We ran r²SCAN+rVV10 shifted to the HSE06 gap on C12H14AgN7O3 [No. 15] and found that its RI (long-wavelength limit) is 1.82, its electronic dielectric constant is 3.33, its real part of the complex refractive index at 589 nm is 1.89, its birefringence Δn at long wavelengths is 0.342, its Δn(589 nm) is 0.401 and its Abbe number is 16.

We ran r²SCAN shifted to the HSE06 gap on PtAlTaO6 [P42nm] and found that its RI (long-wavelength limit) is 2.29, its electronic dielectric constant is 5.26, its real part of the complex refractive index at 589 nm is 2.38, its birefringence Δn at long wavelengths is 0.144, its Δn(589 nm) is 0.156 and its Abbe number is 20.

We ran r²SCAN+U shifted to the HSE06 gap on NaNiPdO4 (sodium nickel palladium oxide) [No. 74] and found that its RI (long-wavelength limit) is 2.49, its electronic dielectric constant is 6.22, its real part of the complex refractive index at 589 nm is 2.78, its birefringence Δn at long wavelengths is 0.254, its Δn(589 nm) is 0.255 and its photon energy at which the direct absorption coefficient reaches 1 μm⁻¹ is 2.30 eV.

We ran r²SCAN+U shifted to the HSE06 gap on YCr(PO4)2 [No. 164] and found that its RI (long-wavelength limit) is 1.76, its electronic dielectric constant is 3.11, its real part of the complex refractive index at 589 nm is 1.79, its birefringence Δn at long wavelengths is 0.041, its Δn(589 nm) is 0.042 and its Abbe number is 47.

We ran r²SCAN shifted to the HSE06 gap on Li6SeBr2Cl2 [No. 12] and found that its RI (long-wavelength limit) is 1.68, its electronic dielectric constant is 2.82, its real part of the complex refractive index at 589 nm is 1.71, its birefringence Δn at long wavelengths is 0.012, its Δn(589 nm) is 0.016 and its Abbe number is 32.

When RbLaGe2Cl8 [No. 2] is calculated with r²SCAN+rVV10 shifted to the HSE06 gap, the RI (long-wavelength limit) is 1.84, the electronic dielectric constant is 3.38, the real part of the complex refractive index at 589 nm is 1.89, the birefringence Δn at long wavelengths is 0.108, the Δn(589 nm) is 0.131 and the Abbe number is 23.

When C12H16Cl2N2Si [P-1] is calculated with r²SCAN+rVV10 shifted to the HSE06 gap, the RI (long-wavelength limit) is 1.77, the electronic dielectric constant is 3.12, the real part of the complex refractive index at 589 nm is 1.81, the birefringence Δn at long wavelengths is 0.242, the Δn(589 nm) is 0.272 and the Abbe number is 27.

We ran r²SCAN+rVV10 shifted to the HSE06 gap on NaSb (sodium antimonide) [No. 14] and found that its RI (long-wavelength limit) is 3.33, its electronic dielectric constant is 11.1, its real part of the complex refractive index at 589 nm is 3.94, its birefringence Δn at long wavelengths is 0.208, its Δn(589 nm) is 0.145 and its photon energy at which the direct absorption coefficient reaches 1 μm⁻¹ is 1.14 eV.

When LiBaPuSe3 [Cmcm] is calculated with r²SCAN+rVV10 shifted to the HSE06 gap, the RI (long-wavelength limit) is 2.34, the electronic dielectric constant is 5.50, the real part of the complex refractive index at 589 nm is 2.50, the birefringence Δn at long wavelengths is 0.116, the Δn(589 nm) is 0.178 and the photon energy at which the direct absorption coefficient reaches 1 μm⁻¹ is 2.31 eV.

We ran r²SCAN shifted to the HSE06 gap on Na2CaPbF8 [Pmmm] and found that its RI (long-wavelength limit) is 1.54, its electronic dielectric constant is 2.37, its real part of the complex refractive index at 589 nm is 1.56, its birefringence Δn at long wavelengths is 0.040, its Δn(589 nm) is 0.049 and its Abbe number is 30.

We ran r²SCAN+rVV10 shifted to the HSE06 gap on Ca3PdSb2 [Pnma] and found that its RI (long-wavelength limit) is 3.50, its electronic dielectric constant is 12.3, its real part of the complex refractive index at 589 nm is 3.75, its birefringence Δn at long wavelengths is 0.104, its Δn(589 nm) is 0.499 and its photon energy at which the direct absorption coefficient reaches 1 μm⁻¹ is 0.85 eV.

We ran r²SCAN shifted to the HSE06 gap with spin–orbit coupling on HgZnTe2 [I-42d] and found that its RI (long-wavelength limit) is 3.15, its electronic dielectric constant is 9.90, its real part of the complex refractive index at 589 nm is 3.59, its birefringence Δn at long wavelengths is 0.046, its Δn(589 nm) is 0.048 and its photon energy at which the direct absorption coefficient reaches 1 μm⁻¹ is 0.80 eV.

We ran r²SCAN+U shifted to the HSE06 gap on LiTiO2 (lithium titanium oxide) [No. 2] and found that its RI (long-wavelength limit) is 2.20, its electronic dielectric constant is 4.84, its real part of the complex refractive index at 589 nm is 2.40, its birefringence Δn at long wavelengths is 0.103, its Δn(589 nm) is 0.288 and its photon energy at which the direct absorption coefficient reaches 1 μm⁻¹ is 1.71 eV.

When KCdGeAs2 [No. 2] is calculated with r²SCAN+rVV10 shifted to the HSE06 gap, the RI (long-wavelength limit) is 3.10, the electronic dielectric constant is 9.58, the real part of the complex refractive index at 589 nm is 3.90, the birefringence Δn at long wavelengths is 0.320, the Δn(589 nm) is 0.829 and the photon energy at which the direct absorption coefficient reaches 1 μm⁻¹ is 1.61 eV.

When Ti3Sn2O10 [Cmm2] is calculated with r²SCAN shifted to the HSE06 gap, the RI (long-wavelength limit) is 2.22, the electronic dielectric constant is 4.94, the real part of the complex refractive index at 589 nm is 2.30, the birefringence Δn at long wavelengths is 0.158, the Δn(589 nm) is 0.167 and the Abbe number is 21.

When Rb2SrPaTe4 [P2/m] is calculated with r²SCAN+rVV10 shifted to the HSE06 gap, the RI (long-wavelength limit) is 2.24, the electronic dielectric constant is 5.00, the real part of the complex refractive index at 589 nm is 2.39, the birefringence Δn at long wavelengths is 0.122, the Δn(589 nm) is 0.197 and the photon energy at which the direct absorption coefficient reaches 1 μm⁻¹ is 3.17 eV.

When C9H9ClO [No. 43] is calculated with r²SCAN+rVV10 shifted to the HSE06 gap, the RI (long-wavelength limit) is 1.75, the electronic dielectric constant is 3.06, the real part of the complex refractive index at 589 nm is 1.80, the birefringence Δn at long wavelengths is 0.305, the Δn(589 nm) is 0.352 and the Abbe number is 22.

We ran r²SCAN+rVV10 shifted to the HSE06 gap on FrCl3 (francium chloride) [No. 62] and found that its RI (long-wavelength limit) is 1.89, its electronic dielectric constant is 3.58, its real part of the complex refractive index at 589 nm is 1.98, its birefringence Δn at long wavelengths is 0.455, its Δn(589 nm) is 0.553 and its Abbe number is 14.

We ran r²SCAN shifted to the HSE06 gap on Cu2Al2TeSe3 [No. 5] and found that its RI (long-wavelength limit) is 2.61, its electronic dielectric constant is 6.82, its real part of the complex refractive index at 589 nm is 2.87, its birefringence Δn at long wavelengths is 0.010, its Δn(589 nm) is 0.069 and its photon energy at which the direct absorption coefficient reaches 1 μm⁻¹ is 2.23 eV.

We ran r²SCAN shifted to the HSE06 gap on Sr2MoO5 [P1] and found that its RI (long-wavelength limit) is 1.92, its electronic dielectric constant is 3.69, its real part of the complex refractive index at 589 nm is 1.97, its birefringence Δn at long wavelengths is 0.042, its Δn(589 nm) is 0.049 and its Abbe number is 24.

We ran r²SCAN+rVV10 shifted to the HSE06 gap on PbN2Cl2 [No. 12] and found that its RI (long-wavelength limit) is 1.80, its electronic dielectric constant is 3.23, its real part of the complex refractive index at 589 nm is 1.84, its birefringence Δn at long wavelengths is 0.109, its Δn(589 nm) is 0.119 and its Abbe number is 24.

We ran r²SCAN shifted to the HSE06 gap with spin–orbit coupling on ordered RbI0.75Br0.25 [No. 65] and found that its RI (long-wavelength limit) is 1.68, its electronic dielectric constant is 2.81, its real part of the complex refractive index at 589 nm is 1.71, its birefringence Δn at long wavelengths is 0.001, its Δn(589 nm) is 0.001 and its Abbe number is 28.

When InMoO4 (indium molybdenum oxide) [No. 164] is calculated with r²SCAN+U shifted to the HSE06 gap, the RI (long-wavelength limit) is 1.97, the electronic dielectric constant is 3.87, the real part of the complex refractive index at 589 nm is 2.03, the birefringence Δn at long wavelengths is 0.024, the Δn(589 nm) is 0.017 and the Abbe number is 21.

We ran r²SCAN+rVV10 shifted to the HSE06 gap on Na2RaCl4 (sodium radium chloride) [No. 63] and found that its RI (long-wavelength limit) is 1.68, its electronic dielectric constant is 2.81, its real part of the complex refractive index at 589 nm is 1.70, its birefringence Δn at long wavelengths is 0.023, its Δn(589 nm) is 0.024 and its Abbe number is 47.

When Rb2Sr(SeO4)2 [R-3m] is calculated with r²SCAN shifted to the HSE06 gap, the RI (long-wavelength limit) is 1.67, the electronic dielectric constant is 2.78, the real part of the complex refractive index at 589 nm is 1.68, the birefringence Δn at long wavelengths is 0.001, the Δn(589 nm) is 0.001 and the Abbe number is 61.

When Ca2PbFeCl8 (calcium lead iron chloride) [No. 10] is calculated with r²SCAN+U+rVV10 shifted to the HSE06 gap, the RI (long-wavelength limit) is 1.83, the electronic dielectric constant is 3.34, the real part of the complex refractive index at 589 nm is 1.87, the birefringence Δn at long wavelengths is 0.073, the Δn(589 nm) is 0.082 and the Abbe number is 30.

When alpha-Tl4CrI6 is calculated with r²SCAN+U+rVV10 shifted to the HSE06 gap, the RI (long-wavelength limit) is 2.35, the electronic dielectric constant is 5.54, the real part of the complex refractive index at 589 nm is 2.49, the birefringence Δn at long wavelengths is 0.001, the Δn(589 nm) is 0.005 and the photon energy at which the direct absorption coefficient reaches 1 μm⁻¹ is 3.16 eV.

We ran r²SCAN+rVV10 shifted to the HSE06 gap on Ba3MnUS6 [R-3c] and found that its RI (long-wavelength limit) is 2.35, its electronic dielectric constant is 5.54, its real part of the complex refractive index at 589 nm is 2.54, its birefringence Δn at long wavelengths is 0.217, its Δn(589 nm) is 0.412 and its photon energy at which the direct absorption coefficient reaches 1 μm⁻¹ is 2.52 eV.

We ran r²SCAN+rVV10 shifted to the HSE06 gap on CsPbYCl6 (cesium lead yttrium chloride) [No. 149] and found that its RI (long-wavelength limit) is 1.72, its electronic dielectric constant is 2.94, its real part of the complex refractive index at 589 nm is 1.75, its birefringence Δn at long wavelengths is 0.035, its Δn(589 nm) is 0.040 and its Abbe number is 29.

We ran r²SCAN shifted to the HSE06 gap on K2BaCd2O4 (potassium barium cadmium oxide) [No. 12] and found that its RI (long-wavelength limit) is 1.86, its electronic dielectric constant is 3.47, its real part of the complex refractive index at 589 nm is 1.93, its birefringence Δn at long wavelengths is 0.189, its Δn(589 nm) is 0.220 and its Abbe number is 14.

We ran r²SCAN+rVV10 shifted to the HSE06 gap on C12H12Eu2O16 [P-1] and found that its RI (long-wavelength limit) is 1.69, its electronic dielectric constant is 2.84, its real part of the complex refractive index at 589 nm is 1.74, its birefringence Δn at long wavelengths is 0.192, its Δn(589 nm) is 0.236 and its Abbe number is 10.

When KLa(NH2)4 [No. 15] is calculated with r²SCAN shifted to the HSE06 gap, the RI (long-wavelength limit) is 1.65, the electronic dielectric constant is 2.73, the real part of the complex refractive index at 589 nm is 1.68, the birefringence Δn at long wavelengths is 0.035, the Δn(589 nm) is 0.045 and the Abbe number is 31.